Computed values

1. hydroxylated SnO2(110) surface of rutile carrying 4.7 terminal plus 4.7 bridging OH per nm², surface O atom (bonded to Sn, and to Sn of the adsorbate; 0.1 Å above the adsorbate-free surface's top heavy atom) beside the adsorbed product of the step O-H* + O-Sn(NMe2)3* → (O)2Sn(NMe2)2* + HNMe2 (earlier: Sn(NMe2)4 binds at O-H and loses NMe2 as HNMe2), coverage 0.78 per nm²: r2SCAN+rVV10 (remark: the product may have lower forms) length of the O–Sn bond 2.02 angstrom, bond length between surface O and adsorbate Sn 1.93 angstrom